First-principles data

DFT-PBEsol predicts that H4NF phase I (+0.5% biaxial strain in the (0001) plane) has an average electronic part of the relative permittivity of 1.829, a zero-frequency electronic refractive index (directional average) of 1.352 and a birefringence Δn (ne − no) of 0.001. Measurements on unstrained H4NF (solid, P63mc) find a refractive index of 1.315 (at 589 nm).
DFT (LDA) predicts that zinc-blende BP (+1.5% biaxial strain in the (001) plane) has an average electronic part of the relative permittivity of 9.206. In the lab, unstrained BP (F-43m) shows an electronic permittivity of 7.8 (300 K).
DFT-PBEsol gives rock-salt CsH an average electronic part of the relative permittivity of 3.296.
DFT-PBEsol predicts that TiO2 (anatase) has an average electronic part of the relative permittivity of 6.726, a zero-frequency electronic refractive index (directional average) of 2.594 and a birefringence Δn (ne − no) of -0.107. Experimentally, it has an electronic permittivity of 6.25 (anatase, single crystal, from square of refractive index), a refractive index of 2.5 (anatase, visible light, approximate average value) and a size of the birefringence of 0.073 (anatase, at 589 nm).